DFT results

formula; symmetry; method; result
tetragonal MgHf2Zn3; P4/mmm, no. 123; DFT-r2SCAN; (ρλ)_max (worst transport axis) 17.0 ×10⁻¹⁶ Ω m²
rhombohedral Ba4N2HCl; R-3m, no. 166; r2SCAN+rVV10; B0 41 GPa
rhombohedral Sr2Ca2Pd15; R-3m, no. 166; DFT-r2SCAN; "Bader partial charge averaged over Sr sites 1.42 e; Bader partial charge averaged over Ca sites 1.34 e; Bader partial charge averaged over Pd sites -0.37 e"
cubic TaTc; Pm-3m, no. 221; DFT-r2SCAN; "C11 536 GPa; C12 143 GPa; C44 115 GPa"
tetragonal Ce4WO10; I4/m, no. 87; r2SCAN+U; electron band mass 17.00 m₀
orthorhombic Eu3InP3; Pnma, no. 62; r2SCAN+rVV10; "(ρλ)_max (worst transport axis) 386 ×10⁻¹⁶ Ω m²; current spin polarization 47 %"
monoclinic Cu2CdGeTe2Se2; C2, no. 5; r2SCAN+rVV10; "Ge-site Vzz -1.52 ×10²¹ V/m²; Ge-site field-gradient asymmetry parameter 0.52; magnitude of CQ(Ge) 7.19 MHz; highest-frequency Ge NQR line 1.17 MHz; Te-site Vzz 43.7 ×10²¹ V/m²; Te-site field-gradient asymmetry parameter 0.28"
cubic Sr3Pd6In2; Im-3m, no. 229; DFT-r2SCAN; "electron occupation of the 4d subshell per palladium atom 9.5; normalized first moment of the occupied Pd 4d projected density of states about EF -2.74 eV; electron occupation of the 5s subshell per indium atom 1.4; normalized first moment of the occupied In 5s projected density of states about EF -5.82 eV; electron occupation of the 5p subshell per indium atom 2.2; normalized first moment of the occupied In 5p projected density of states about EF -2.83 eV"